Simulation summary

Ba3HfSnPbO9 [P3m1] / TASK / theoretical minimum direct energy gap 2.653 eV
Cd₃Mg₃S₅Te [P3m1] / SevenNet-0 (machine-learned potential) / bulk modulus 48 GPa